Computed values

Ta2AgAl3 in P63/mmc, (10-10) surface, 4.5 Å film
functional: GGA-PBEsol
workfunction: 4.48 eV